Relaxed structures from a DFT study of interstitial F at the Ga core of the 30° Shockley partial in GaSb (F-43m)

They can include metastable forms and reference structures, such as a clean host or a free molecule. Learned potentials proposed many of the starting structures, and made any amorphous part.

The defect in the perfect supercell (FGa288Sb288), relaxed in r2SCAN:
577
Lattice="22.5373 -21.2484 0 22.5373 21.2484 0 0 0 17.3492" pbc="T T T"
Sb 22.538 -18.592 -0.001
Ga 25.041 -17.706 -0.001
Sb 17.527 -15.051 0
Sb 25.042 -15.05 -0.001
Ga 20.031 -14.167 0
Sb 12.519 -11.508 -0.001
Sb 20.028 -11.51 0.001
Ga 15.023 -10.624 -0.001
Ga 22.531 -10.627 0.001
Sb 15.025 -7.967 -0.001
Sb 22.537 -7.969 -0.001
Ga 10.017 -7.081 -0.001
Ga 17.529 -7.082 0
Sb 10.017 -4.424 -0.001
Sb 17.53 -4.425 0
Sb 25.044 -4.429 -0.002
Ga 5.009 -3.54 -0.001
Ga 12.521 -3.539 0
Ga 20.035 -3.542 -0.001
Ga 27.549 -3.543 -0.001
Sb 5.01 -0.883 -0.001
Sb 12.521 -0.882 -0.001
Sb 20.035 -0.885 -0.001
Sb 27.547 -0.885 0
Sb 42.57 -0.886 -0.001
Ga -0.001 -0.001 -0.001
Ga 7.513 0.005 0
Ga 15.027 -0.004 0.004
Ga 22.539 -0.001 -0.001
Ga 30.049 0.003 0.001
Ga 37.561 -0.002 -0.001
Sb 15.029 2.65 0.008
Sb 7.514 2.661 -0.001
Sb 22.538 2.655 0
Sb 30.049 2.659 0
Sb 37.561 2.655 -0.001
Ga 10.019 3.545 0.001
Ga 17.531 3.541 0.002
Ga 25.041 3.54 0
Ga 32.553 3.541 -0.001
Ga 40.064 3.54 0
Sb 10.022 6.199 0
Sb 17.531 6.197 0.003
Sb 25.042 6.197 0
Sb 32.553 6.198 -0.001
Ga 12.525 7.096 0.009
Ga 20.035 7.081 0.003
Ga 27.544 7.084 -0.001
Ga 35.057 7.083 -0.001
Sb 12.51 9.748 0.008
Sb 20.044 9.738 0.008
Sb 27.545 9.74 -0.001
Ga 15.015 10.615 0.009
Ga 22.543 10.624 0.004
Ga 30.048 10.625 -0.001
Sb 15.03 13.275 0
Sb 22.539 13.281 -0.001
Sb 30.051 13.282 -0.001
Ga 17.53 14.16 0.001
Ga 25.041 14.166 -0.001
Sb 25.043 16.823 -0.001
Ga 20.031 17.704 -0.001
Ga 21.284 -17.708 2.168
Sb 21.284 -15.052 2.168
Sb 28.8 -15.047 2.167
Ga 16.274 -14.167 2.168
Ga 23.788 -14.166 2.168
Sb 16.272 -11.51 2.168
Sb 23.787 -11.509 2.168
Sb 31.305 -11.505 2.164
Ga 11.267 -10.623 2.168
Ga 18.774 -10.625 2.168
Ga 26.294 -10.628 2.166
Sb 11.269 -7.966 2.168
Sb 18.78 -7.969 2.168
Sb 26.298 -7.97 2.164
Sb 33.806 -7.972 2.165
Ga 13.773 -7.082 2.168
Ga 21.285 -7.085 2.168
Ga 28.807 -7.091 2.157
Ga 36.31 -7.09 2.168
Sb 6.262 -4.425 2.168
Sb 13.774 -4.426 2.167
Sb 21.287 -4.428 2.167
Sb 28.801 -4.431 2.165
Sb 36.309 -4.431 2.166
Ga 8.765 -3.539 2.168
Ga 16.278 -3.542 2.171
Ga 23.791 -3.544 2.166
Ga 31.305 -3.543 2.167
Ga 38.812 -3.547 2.167
Sb 1.253 -0.885 2.167
Sb 8.765 -0.882 2.168
Sb 16.279 -0.886 2.173
Sb 23.791 -0.887 2.167
Sb 31.301 -0.884 2.168
Sb 38.813 -0.888 2.167
Ga 3.756 0.001 2.168
Ga 11.27 0.002 2.17
Ga 18.783 -0.001 2.17
Ga 26.294 -0.001 2.168
Ga 33.806 -0.003 2.167
Ga 41.316 -0.003 2.167
Sb 3.757 2.658 2.168
Sb 11.27 2.658 2.169
Sb 18.783 2.656 2.17
Sb 26.294 2.656 2.168
Sb 33.805 2.655 2.167
Sb 41.317 2.655 2.167
Ga 6.261 3.545 2.169
Ga 13.774 3.543 2.173
Ga 21.286 3.539 2.17
Ga 28.796 3.545 2.167
Ga 36.308 3.54 2.168
Sb 13.773 6.198 2.174
Sb 21.287 6.196 2.171
Sb 28.797 6.201 2.167
Sb 36.308 6.197 2.168
Ga 8.769 7.086 2.168
Ga 16.276 7.083 2.172
Ga 23.79 7.081 2.17
Ga 31.301 7.083 2.168
Sb 16.279 9.74 2.174
Sb 23.792 9.738 2.172
Sb 31.302 9.74 2.167
Ga 11.279 10.616 2.188
Ga 18.782 10.62 2.174
Ga 26.294 10.624 2.17
Sb 18.784 13.278 2.17
Sb 26.295 13.281 2.167
Ga 21.285 14.163 2.168
Ga 28.798 14.167 2.168
Sb 21.285 16.821 2.167
Ga 23.788 17.707 2.167
Sb 22.537 -18.593 4.336
Ga 25.041 -17.706 4.337
Sb 17.526 -15.052 4.336
Sb 25.041 -15.05 4.336
Ga 20.03 -14.168 4.336
Ga 27.546 -14.164 4.337
Sb 12.518 -11.509 4.337
Sb 20.026 -11.511 4.335
Sb 27.545 -11.507 4.337
Ga 15.021 -10.625 4.338
Ga 22.529 -10.626 4.333
Ga 30.056 -10.63 4.332
Sb 15.024 -7.968 4.337
Sb 22.538 -7.969 4.335
Sb 30.05 -7.97 4.334
Ga 10.017 -7.082 4.337
Ga 17.529 -7.085 4.337
Ga 25.045 -7.087 4.333
Ga 32.557 -7.091 4.332
Sb 10.018 -4.425 4.337
Sb 17.531 -4.429 4.337
Sb 25.043 -4.429 4.334
Sb 32.553 -4.43 4.337
Sb 40.065 -4.43 4.336
Ga 5.008 -3.54 4.336
Ga 12.522 -3.542 4.337
Ga 20.035 -3.543 4.337
Ga 27.549 -3.547 4.335
Ga 35.057 -3.547 4.336
Sb 5.009 -0.884 4.336
Sb 12.522 -0.886 4.336
Sb 20.035 -0.886 4.337
Sb 27.547 -0.888 4.335
Sb 35.057 -0.888 4.335
Sb 42.57 -0.887 4.336
Ga -0.002 -0.001 4.336
Ga 7.513 0.003 4.337
Ga 15.025 0.003 4.341
Ga 22.539 -0.002 4.337
Ga 30.048 0.005 4.334
Ga 37.56 -0.004 4.336
Sb 7.514 2.659 4.337
Sb 15.023 2.661 4.344
Sb 22.539 2.654 4.338
Sb 30.048 2.661 4.334
Sb 37.561 2.654 4.336
Ga 10.018 3.547 4.338
Ga 17.529 3.542 4.339
Ga 25.042 3.541 4.337
Ga 32.553 3.541 4.336
Ga 40.064 3.539 4.336
Sb 10.018 6.202 4.338
Sb 17.529 6.198 4.34
Sb 25.042 6.197 4.337
Sb 32.553 6.198 4.336
Ga 12.525 7.087 4.345
Ga 20.032 7.081 4.34
Ga 27.545 7.083 4.337
Ga 35.056 7.083 4.337
Sb 20.031 9.737 4.344
Sb 27.548 9.74 4.337
Ga 15.022 10.617 4.345
Ga 22.534 10.622 4.34
Ga 30.05 10.625 4.337
Sb 15.023 13.277 4.339
Sb 22.541 13.279 4.335
Sb 30.05 13.281 4.336
Ga 17.526 14.16 4.337
Ga 25.043 14.165 4.336
Sb 25.042 16.822 4.336
Ga 20.03 17.703 4.336
Sb 12.517 9.743 4.366
Ga 21.283 -17.709 6.505
Sb 21.282 -15.053 6.504
Sb 28.799 -15.049 6.505
Ga 16.275 -14.166 6.505
Ga 23.786 -14.167 6.505
Sb 16.274 -11.51 6.505
Sb 23.777 -11.51 6.5
Sb 31.318 -11.506 6.491
Ga 11.267 -10.624 6.506
Ga 18.778 -10.626 6.506
Ga 26.279 -10.627 6.5
Sb 11.269 -7.967 6.505
Sb 18.781 -7.969 6.505
Sb 26.295 -7.969 6.503
Sb 33.808 -7.985 6.49
Ga 13.773 -7.083 6.506
Ga 21.286 -7.085 6.504
Ga 28.805 -7.091 6.51
Ga 36.307 -7.089 6.511
Sb 6.261 -4.426 6.505
Sb 13.774 -4.427 6.506
Sb 21.287 -4.428 6.504
Sb 28.799 -4.43 6.503
Sb 36.309 -4.43 6.505
Ga 8.764 -3.54 6.506
Ga 16.278 -3.543 6.506
Ga 23.793 -3.545 6.505
Ga 31.299 -3.532 6.499
Ga 38.811 -3.546 6.505
Sb 1.252 -0.886 6.504
Sb 8.765 -0.884 6.505
Sb 16.279 -0.887 6.506
Sb 23.791 -0.887 6.505
Sb 31.299 -0.877 6.5
Sb 38.813 -0.887 6.504
Ga 3.755 0.001 6.505
Ga 11.27 -0.002 6.505
Ga 18.782 -0.001 6.506
Ga 26.295 -0.001 6.504
Ga 33.806 -0.001 6.504
Ga 41.316 -0.003 6.505
Sb 3.756 2.657 6.505
Sb 11.271 2.653 6.503
Sb 18.782 2.656 6.507
Sb 26.294 2.656 6.505
Sb 33.805 2.657 6.504
Sb 41.317 2.655 6.504
Ga 6.26 3.544 6.507
Ga 21.285 3.539 6.506
Ga 28.797 3.542 6.506
Ga 36.309 3.541 6.505
Ga 13.77 3.553 6.513
Sb 13.766 6.21 6.522
Sb 21.286 6.196 6.507
Sb 28.797 6.199 6.505
Sb 36.308 6.198 6.505
Ga 8.766 7.086 6.511
Ga 16.271 7.086 6.507
Ga 23.789 7.081 6.506
Ga 31.301 7.083 6.506
Sb 16.264 9.741 6.521
Sb 23.793 9.738 6.505
Sb 31.301 9.74 6.505
Ga 18.77 10.62 6.513
Ga 26.294 10.624 6.505
Sb 18.788 13.278 6.502
Sb 26.294 13.281 6.505
Ga 21.288 14.163 6.503
Ga 28.797 14.166 6.505
Sb 21.285 16.82 6.504
Ga 23.788 17.706 6.505
Ga 11.308 10.594 6.579
Ga 30.029 -10.638 8.637
Ga 32.557 -7.062 8.634
Sb 22.536 -18.593 8.673
Ga 25.039 -17.708 8.674
Sb 17.527 -15.051 8.673
Sb 25.038 -15.051 8.673
Ga 20.031 -14.167 8.674
Ga 27.543 -14.167 8.673
Sb 12.52 -11.509 8.674
Sb 20.029 -11.511 8.674
Sb 27.526 -11.509 8.665
Ga 15.023 -10.625 8.675
Ga 22.533 -10.627 8.675
Sb 15.025 -7.968 8.674
Sb 22.535 -7.97 8.672
Sb 30.056 -7.974 8.677
Ga 10.016 -7.082 8.674
Ga 17.529 -7.084 8.674
Ga 25.041 -7.088 8.672
Sb 10.017 -4.425 8.674
Sb 17.531 -4.427 8.674
Sb 25.044 -4.429 8.672
Sb 32.547 -4.409 8.665
Sb 40.065 -4.429 8.674
Ga 5.008 -3.541 8.674
Ga 12.521 -3.54 8.675
Ga 20.035 -3.543 8.674
Ga 27.548 -3.541 8.672
Ga 35.057 -3.543 8.674
Sb 5.008 -0.885 8.673
Sb 12.521 -0.885 8.675
Sb 20.035 -0.886 8.674
Sb 27.547 -0.884 8.672
Sb 35.058 -0.884 8.673
Sb 42.57 -0.886 8.673
Ga -0.002 -0.002 8.673
Ga 7.512 0.003 8.674
Ga 15.026 -0.002 8.674
Ga 22.539 -0.002 8.674
Ga 30.051 0.001 8.674
Ga 37.561 0 8.673
Sb 7.513 2.659 8.675
Sb 15.026 2.652 8.674
Sb 22.538 2.655 8.675
Sb 30.05 2.658 8.673
Sb 37.562 2.657 8.673
Ga 10.021 3.541 8.67
Ga 17.528 3.544 8.675
Ga 25.041 3.54 8.675
Ga 32.554 3.541 8.674
Ga 40.065 3.541 8.673
Sb 10.037 6.192 8.664
Sb 17.527 6.199 8.675
Sb 25.042 6.197 8.675
Sb 32.553 6.198 8.674
Ga 20.031 7.081 8.675
Ga 27.544 7.083 8.675
Ga 35.057 7.083 8.674
Ga 12.521 7.163 8.677
Sb 20.04 9.738 8.672
Sb 27.546 9.74 8.674
Ga 14.95 10.595 8.676
Ga 22.54 10.623 8.673
Ga 30.049 10.624 8.675
Sb 15.04 13.263 8.664
Sb 22.539 13.28 8.674
Sb 30.05 13.281 8.674
Ga 17.533 14.16 8.668
Ga 25.041 14.165 8.674
Sb 25.041 16.822 8.673
Ga 20.03 17.704 8.673
Sb 12.43 9.806 8.841
Ga 21.286 -17.705 10.843
Sb 28.783 -15.066 10.844
Sb 21.285 -15.05 10.842
Ga 16.276 -14.166 10.843
Ga 23.789 -14.165 10.844
Sb 31.226 -11.567 10.791
Sb 16.275 -11.509 10.843
Sb 23.788 -11.509 10.841
Ga 11.268 -10.624 10.843
Ga 18.779 -10.625 10.844
Sb 11.269 -7.967 10.842
Sb 18.781 -7.969 10.843
Sb 26.293 -7.972 10.837
Sb 33.841 -7.871 10.787
Ga 13.773 -7.082 10.843
Ga 21.286 -7.085 10.843
Ga 28.795 -7.08 10.845
Ga 36.346 -7.06 10.82
Sb 6.261 -4.425 10.842
Sb 13.774 -4.426 10.843
Sb 21.288 -4.428 10.842
Sb 28.802 -4.423 10.837
Sb 36.322 -4.408 10.844
Ga 8.764 -3.539 10.843
Ga 16.278 -3.542 10.843
Ga 23.793 -3.545 10.843
Ga 38.821 -3.53 10.843
Sb 1.249 -0.889 10.842
Sb 8.764 -0.883 10.843
Sb 16.278 -0.885 10.843
Sb 23.792 -0.887 10.842
Sb 31.303 -0.885 10.841
Sb 38.819 -0.876 10.842
Ga 3.751 -0.006 10.843
Ga 11.268 0.004 10.844
Ga 18.782 0 10.843
Ga 26.296 -0.002 10.843
Ga 33.806 -0.001 10.843
Ga 41.321 0.005 10.842
Sb 3.748 2.648 10.842
Sb 11.268 2.659 10.843
Sb 18.781 2.657 10.843
Sb 26.294 2.656 10.843
Sb 33.806 2.657 10.842
Sb 41.32 2.66 10.842
Ga 6.249 3.532 10.844
Ga 13.774 3.542 10.839
Ga 21.285 3.541 10.844
Ga 28.797 3.541 10.843
Ga 36.309 3.541 10.842
Sb 13.772 6.194 10.824
Sb 21.285 6.197 10.843
Sb 28.797 6.198 10.843
Sb 36.309 6.199 10.842
Ga 8.752 7.046 10.819
Ga 16.272 7.085 10.847
Ga 23.788 7.082 10.843
Ga 31.301 7.082 10.843
Sb 16.284 9.742 10.823
Sb 23.791 9.739 10.843
Sb 31.302 9.74 10.843
Ga 18.783 10.62 10.838
Ga 26.293 10.624 10.843
Sb 18.781 13.278 10.842
Sb 26.295 13.281 10.842
Ga 21.282 14.163 10.843
Ga 28.798 14.167 10.843
Sb 21.284 16.82 10.841
Ga 23.786 17.704 10.842
Ga 26.295 -10.632 10.853
Ga 31.31 -3.543 10.855
Ga 33.589 -10.467 11.227
F 32.642 -9.787 12.867
Sb 22.536 -18.593 13.011
Ga 25.039 -17.707 13.012
Sb 25.041 -15.052 13.012
Sb 17.529 -15.05 13.011
Ga 20.033 -14.166 13.012
Ga 27.541 -14.154 13.012
Sb 12.52 -11.508 13.011
Sb 20.032 -11.509 13.011
Sb 27.55 -11.502 13.019
Ga 15.024 -10.624 13.012
Ga 22.536 -10.626 13.011
Ga 30.082 -10.622 12.989
Sb 15.025 -7.967 13.011
Sb 22.538 -7.969 13.01
Sb 30.043 -7.961 13.002
Ga 10.017 -7.081 13.011
Ga 17.529 -7.083 13.012
Ga 25.045 -7.088 13.009
Ga 32.568 -7.13 12.991
Sb 10.017 -4.424 13.011
Sb 17.531 -4.426 13.012
Sb 25.045 -4.43 13.01
Sb 32.549 -4.441 13.02
Sb 40.067 -4.429 13.01
Ga 5.008 -3.54 13.011
Ga 12.521 -3.539 13.012
Ga 20.035 -3.542 13.011
Ga 27.551 -3.546 13.01
Ga 35.043 -3.544 13.011
Sb 5.009 -0.884 13.011
Sb 12.521 -0.883 13.012
Sb 20.035 -0.885 13.011
Sb 27.548 -0.887 13.011
Sb 35.06 -0.885 13.01
Sb 42.57 -0.886 13.01
Ga -0.002 -0.001 13.012
Ga 7.513 0.005 13.012
Ga 15.026 0.003 13.012
Ga 22.539 -0.001 13.011
Ga 30.051 -0.001 13.011
Ga 37.561 0.001 13.011
Sb 7.514 2.66 13.011
Sb 15.024 2.659 13.012
Sb 22.538 2.656 13.011
Sb 30.05 2.657 13.011
Sb 37.562 2.658 13.011
Ga 17.528 3.543 13.013
Ga 25.042 3.541 13.012
Ga 32.554 3.541 13.011
Ga 40.066 3.542 13.011
Ga 10.017 3.557 13.011
Sb 10.019 6.211 13.008
Sb 17.529 6.198 13.012
Sb 25.041 6.198 13.011
Sb 32.554 6.198 13.011
Ga 12.546 7.048 13.015
Ga 20.031 7.083 13.013
Ga 27.544 7.083 13.012
Ga 35.057 7.083 13.012
Sb 20.034 9.74 13.012
Sb 27.546 9.74 13.011
Ga 15.072 10.612 13.015
Ga 22.536 10.623 13.011
Ga 30.049 10.625 13.011
Sb 15.019 13.275 13.009
Sb 22.539 13.28 13.01
Sb 30.051 13.282 13.011
Ga 17.52 14.158 13.011
Ga 25.041 14.166 13.011
Sb 25.042 16.822 13.01
Ga 20.031 17.705 13.011
Sb 12.608 9.683 13.059
Ga 11.272 10.628 15.146
Ga 21.284 -17.707 15.18
Sb 21.284 -15.051 15.18
Sb 28.798 -15.05 15.177
Ga 16.276 -14.165 15.18
Ga 23.788 -14.166 15.18
Sb 16.276 -11.509 15.18
Sb 23.782 -11.51 15.183
Sb 31.304 -11.512 15.177
Ga 11.267 -10.623 15.18
Ga 18.78 -10.624 15.181
Ga 26.286 -10.631 15.177
Sb 11.269 -7.966 15.18
Sb 18.782 -7.968 15.18
Sb 26.293 -7.972 15.18
Sb 33.819 -7.96 15.183
Ga 13.773 -7.081 15.18
Ga 21.287 -7.084 15.18
Ga 28.798 -7.083 15.167
Ga 36.311 -7.08 15.187
Sb 6.261 -4.425 15.179
Sb 13.774 -4.425 15.18
Sb 21.288 -4.427 15.179
Sb 28.802 -4.424 15.181
Sb 36.314 -4.422 15.175
Ga 8.765 -3.538 15.18
Ga 16.278 -3.541 15.18
Ga 23.793 -3.545 15.179
Ga 31.307 -3.534 15.174
Ga 38.815 -3.541 15.178
Sb 1.252 -0.886 15.179
Sb 8.765 -0.882 15.18
Sb 16.278 -0.884 15.18
Sb 23.792 -0.887 15.179
Sb 31.301 -0.879 15.183
Sb 38.816 -0.883 15.179
Ga 3.755 0 15.18
Ga 11.269 0.006 15.18
Ga 18.782 0 15.181
Ga 26.296 -0.002 15.18
Ga 33.806 -0.001 15.179
Ga 41.318 0 15.18
Sb 3.756 2.655 15.18
Sb 11.269 2.661 15.178
Sb 18.782 2.656 15.18
Sb 26.294 2.655 15.18
Sb 33.806 2.657 15.18
Sb 41.318 2.657 15.18
Ga 6.259 3.544 15.179
Ga 13.778 3.534 15.191
Ga 21.285 3.541 15.181
Ga 28.797 3.541 15.18
Ga 36.309 3.542 15.18
Sb 13.779 6.184 15.197
Sb 21.286 6.198 15.181
Sb 28.797 6.198 15.179
Sb 36.31 6.199 15.18
Ga 8.763 7.09 15.186
Ga 16.279 7.082 15.184
Ga 23.789 7.082 15.181
Ga 31.301 7.083 15.18
Sb 16.297 9.739 15.197
Sb 23.79 9.739 15.18
Sb 31.301 9.74 15.18
Ga 18.793 10.621 15.191
Ga 26.293 10.625 15.18
Sb 18.783 13.279 15.179
Sb 26.295 13.281 15.179
Ga 21.285 14.165 15.179
Ga 28.798 14.167 15.18
Sb 21.286 16.822 15.179
Ga 23.789 17.706 15.18
Ga 27.548 -14.164 17.347
Sb 27.545 -11.507 17.347
Ga 30.056 -10.635 17.338
Sb 30.058 -7.972 17.335
Ga 25.043 -7.088 17.347
Ga 32.567 -7.083 17.341
Sb 32.552 -4.424 17.347
Sb 40.066 -4.43 17.347
Ga 35.057 -3.546 17.346
Sb 35.058 -0.887 17.347
